DFT results

When Cu on ZnO is measured, the Schottky barrier for electrons is 0.45 eV (nonpolar face, vacuum cleaved, I-V). We ran r2SCAN+rVV10 with HSE06 band edges on a Cu (001) coating on ZnO (11−20) and found that its electron barrier is 0.214 eV.